Calculated properties

Q: What does r2SCAN give for a neutral Ag vacancy in ScAgSe2 (P-421m) (32-atom cell)?
A: The average outward displacement of the defect's nearest neighbors is -0.154 Å and the maximum atomic displacement in the host lattice is 0.411 Å.

Task: estimate the r2SCAN result for a neutral S-site vacancy in Zr$_4$C$_2$SbS (P-6m2) (periodic cell with 32 atoms).
Answer: average outward displacement of the defect's nearest neighbors 0.004 Å and maximum atomic displacement in the host lattice 0.034 Å

Task: estimate the PBEsol result for a neutral Pt-site vacancy (4-fold site) in YPt$_2$Ge$_2$ (P4/nmm) (periodic cell with 30 atoms).
Answer: average outward displacement of the defect's nearest neighbors -0.226 Å and maximum atomic displacement in the host lattice 0.229 Å

Q: What does r2SCAN give for a neutral Mg-site vacancy (site 1 of 3) in Mg$_3$Cd$_2$HgS$_6$ (Cm) (periodic cell with 36 atoms)?
A: The average outward displacement of the defect's nearest neighbors is 0.073 Å and the maximum atomic displacement in the host lattice is 0.117 Å.

Task: estimate the r²SCAN+rVV10 result for a neutral Cl-site vacancy (site 2 of 2) in Mn$_2$Cl$_2$BrI (Cm) (periodic cell with 24 atoms).
Answer: average outward displacement of the defect's nearest neighbors 0.495 Å and maximum atomic displacement in the host lattice 0.580 Å

Task: estimate the r2SCAN result for a neutral Ba-on-Ti antisite defect in Ba$_2$Ti$_2$O$_5$ (P4/mmm) (periodic cell with 36 atoms).
Answer: average outward displacement of the defect's nearest neighbors 0.537 Å and maximum atomic displacement in the host lattice 2.540 Å

Task: estimate the r2SCAN result for a neutral Zn vacancy (site 4 of 4) in Zn4S3Te (R3m) (32-atom cell).
Answer: average outward displacement of the defect's nearest neighbors -0.029 Å and maximum atomic displacement in the host lattice 0.222 Å

Task: estimate the r2SCAN result for a neutral Ru-site vacancy in RuCo$_2$Ni (P4/mmm) (periodic cell with 32 atoms).
Answer: average outward displacement of the defect's nearest neighbors -0.063 Å and maximum atomic displacement in the host lattice 0.109 Å

Q: What does r2SCAN give for a neutral Ta-site vacancy in TaGe$_2$ (P3$_2$12) (periodic cell with 27 atoms)?
A: The average outward displacement of the defect's nearest neighbors is -0.058 Å and the maximum atomic displacement in the host lattice is 0.148 Å.

Task: estimate the r2SCAN result for a neutral Sn vacancy in Sc6AlSn (P4/mmm) (32-atom cell).
Answer: average outward displacement of the defect's nearest neighbors 0.027 Å and maximum atomic displacement in the host lattice 0.047 Å

Task: estimate the r2SCAN result for a neutral Mg-on-La antisite (site 3 of 3) in SrMg6La5 (C2/m) (24-atom cell).
Answer: average outward displacement of the defect's nearest neighbors -0.199 Å and maximum atomic displacement in the host lattice 0.217 Å

Q: What does r2SCAN give for a neutral Sn-site vacancy in HfIrRhSn (I-4m2) (periodic cell with 32 atoms)?
A: The average outward displacement of the defect's nearest neighbors is -0.062 Å and the maximum atomic displacement in the host lattice is 0.229 Å.

Task: estimate the r2SCAN result for a neutral Ru-site vacancy in SrRuAgP (P4/nmm) (periodic cell with 32 atoms).
Answer: average outward displacement of the defect's nearest neighbors -0.091 Å and maximum atomic displacement in the host lattice 0.096 Å

Task: estimate the r2SCAN result for a neutral Si-site vacancy in Pt$_4$GaSi (P4/mmm) (periodic cell with 24 atoms).
Answer: average outward displacement of the defect's nearest neighbors -0.047 Å and maximum atomic displacement in the host lattice 0.047 Å

Task: estimate the r2SCAN result for a neutral Ti-on-Nb antisite in Ti3TaNb2Ru6 (P-3m1) (36-atom cell).
Answer: average outward displacement of the defect's nearest neighbors -0.021 Å and maximum atomic displacement in the host lattice 0.024 Å

Q: What does r2SCAN give for a neutral Hf-on-Y antisite defect (site 2 of 2) in Y$_2$HfZrN$_4$ (P2/m) (periodic cell with 32 atoms)?
A: The average outward displacement of the defect's nearest neighbors is -0.087 Å and the maximum atomic displacement in the host lattice is 0.089 Å.

Task: estimate the r²SCAN+rVV10 result for a neutral Zr-on-Se antisite defect (next to 3 Li and 3 Mn) in LiZrMn$_2$Se$_6$ (P-3m1) (periodic cell with 30 atoms).
Answer: average outward displacement of the defect's nearest neighbors 0.330 Å and maximum atomic displacement in the host lattice 0.378 Å

Q: What does r2SCAN give for a neutral Rb-site vacancy in Rb$_2$OsF$_6$ (P-3m1) (periodic cell with 27 atoms)?
A: The average outward displacement of the defect's nearest neighbors is 0.054 Å and the maximum atomic displacement in the host lattice is 0.113 Å.

Task: estimate the r²SCAN+rVV10 result for a neutral W-site vacancy (next to 6 Te) in ordered WS$_{0.5}$Te$_{1.5}$ (Pmn2$_1$) (periodic cell with 24 atoms).
Answer: average outward displacement of the defect's nearest neighbors -0.076 Å and maximum atomic displacement in the host lattice 0.352 Å

Q: What does PBEsol give for a neutral Eu-site vacancy in EuAgP (P6$_3$/mmc) (periodic cell with 24 atoms)?
A: The average outward displacement of the defect's nearest neighbors is -0.009 Å and the maximum atomic displacement in the host lattice is 0.132 Å.

Task: estimate the r2SCAN result for a neutral Rh-site vacancy in RhAl$_3$ (P4$_2$/mnm) (periodic cell with 32 atoms).
Answer: average outward displacement of the defect's nearest neighbors -0.129 Å and maximum atomic displacement in the host lattice 0.225 Å

Q: What does r²SCAN+D3(BJ) give for a neutral Ga-site vacancy (site 7 of 7) in ordered Ga$_{0.875}$Al$_{0.125}$Se (P3m1) (periodic cell with 48 atoms)?
A: The average outward displacement of the defect's nearest neighbors is -0.600 Å and the maximum atomic displacement in the host lattice is 1.194 Å.

Task: estimate the r2SCAN result for a neutral Sn-on-Cu antisite defect (next to 10 Cu and 2 Sn) in Cu$_8$Sn (I4/mmm) (periodic cell with 27 atoms).
Answer: average outward displacement of the defect's nearest neighbors 0.058 Å and maximum atomic displacement in the host lattice 0.116 Å

Q: What does r2SCAN give for a neutral N vacancy (site 2 of 2) in orthorhombic BeSiN2 (Pna21) (32-atom cell)?
A: The average outward displacement of the defect's nearest neighbors is 0.050 Å and the maximum atomic displacement in the host lattice is 0.204 Å.